formula	theory	DOS near EF (about ±0.2 eV) [states/eV per atom]
CuAl2-type Ta2Ni	GGA-PBE	0.984